Computed values

HSE06 on r2SCAN geometries gives an O atom (bonded to 1 Ga and 2 Zn at 1.85 to 1.95 Å) in amorphous Ga-Zn mixed oxide with a molar Ga-to-Zn ratio of 2:1 (undefected host, quenched structure no. 7) (remark: such values missed their lab check; a learned potential made the glass; the sign means little, as η is near 1) a C_Q(¹⁷O) of -5.38 MHz.

LAK on r2SCAN geometries predicts that an O atom (bonded to 2 In and 2 Ga; 3.14 Å from the defect) at an O vacancy (charge +2; the missing O was bonded to 1 In, 1 Ga and 1 Zn; nearest metals In at 2.1 Å, Ga at 2.1 Å, Zn at 2.4 Å, In at 3.2 Å and Ga at 3.3 Å) in amorphous phase of In-Ga-Zn-O with 3:1:1 cation stoichiometry (remark: such values missed their lab check; a learned potential made the glass) has a C_Q(¹⁷O) of -1.96 MHz.

HSE06 on r2SCAN geometries gives an O atom (bonded to 3 In and 1 Ga at 1.92 to 2.34 Å) in amorphous phase of In-Ga-Zn-O with 4:1:1 cation stoichiometry (undefected host, quenched structure no. 6) (remark: such values missed their lab check; a learned potential made the glass; the sign means little, as η is near 1) a C_Q(¹⁷O) of 1.90 MHz.

LAK on r2SCAN geometries predicts that an O atom (bonded to 2 Ga and 2 Zn; 3.06 Å from the defect) at an O vacancy holding two H (charge +2; as one H on metal and a hydroxyl; the missing O was bonded to 4 Zn; nearest metals Zn at 1.8 Å, Zn at 1.9 Å, Zn at 2.1 Å, Zn at 2.4 Å and Zn at 3.4 Å) in amorphous Ga-Zn mixed oxide with a molar Ga-to-Zn ratio of 1:2 (remark: such values missed their lab check; a learned potential made the glass) has a C_Q(¹⁷O) of 1.86 MHz.